Calculated properties

## Mg2Ag3In in P-3m1
r²SCAN results
volume: 18.5 Å³ per atom